Simulation summary

According to r2SCAN, the (101) surface of Zn₅Cu₄Rh (No. 123) (8.7 Å film) has a surface energy per unit area of 1.73 J m-2.
At the r2SCAN+D3(BJ) level, the (010) surface of SnIn₂TeO₈ (No. 65) (3.5 Å film) shows a surface energy per unit area of 1.00 J m-2.
At the r2SCAN+SOC level, the (101̄0) surface of SnZnYb (No. 186) (11.9 Å film) (remark: doubtful: it includes the strain energy of another functional's geometry) shows a surface energy per unit area of 1.23 J m-2.
According to PBEsol, the (110) surface of ZnCu₄La₅ (No. 123) (10.2 Å film) has a surface energy per unit area of 0.83 J m-2.
According to r2SCAN, the (110) surface of AlRh₂Mo (No. 123) (7.9 Å film) has a surface energy per unit area of 2.59 J m-2.
According to EAM (force field), the (110) surface of CuPd₈ (No. 139) (11.5 Å film) has a surface energy per unit area of 1.67 J m-2.
According to LDA, the (110) surface of Al₄CuNi₅ (No. 123) (8.1 Å film) (remark: doubtful: it includes the strain energy of another functional's geometry) has a surface energy per unit area of 2.02 J m-2.
According to PBEsol+SOC, the (101̄1) surface of Ga₂Fe₃ (No. 166) (6.7 Å film) has a surface energy per unit area of 1.99 J m-2.
According to r2SCAN+rVV10, the (110) surface of ZnZr₃N (No. 63) (12.7 Å film) has a surface energy per unit area of 2.37 J m-2.
At the r2SCAN level, the (10-10) surface of SrPt2Ge (P63/mmc) (3.8 Å film) shows a surface energy per unit area of 1.50 J m-2.
According to PBEsol, the (112̄0) surface of AuCaBa₂ (No. 160) (8.9 Å film) has a surface energy per unit area of 0.43 J m-2.
According to HSE06, the (010) surface of Sc5SeS5 (P-1) (10.9 Å film) (remark: doubtful: it includes the strain energy of another functional's geometry) has a surface energy per unit area of 1.46 J m-2.